Computed values

fivefold site on the (01-12) surface of GaF₃, ligand transfer F* + BBr3 → Br* + BFBr2, which hands Br to a top Ga atom (originally bonded to 5 F), surface area of 2.01 nm² per cell
functional: ωB97M-V//r²SCAN+rVV10
remark: not checked against measurements
energy of the most strongly bound state found (relative to the separated reactants): -2.42 eV
reaction energy (from the most strongly bound state found to the separated products): 1.34 eV